Computed values

## tetragonal W₅Nb₄(100) surface (I4/mmm), 4.8 Å thick film
r²SCAN+D3(BJ)-ATM results
work function Φ: 3.9 eV

## tetragonal ScLa₄(110) surface (I4/mmm), 7.7 Å thick film
HSE06 hybrid DFT results
work function Φ: 2.8 eV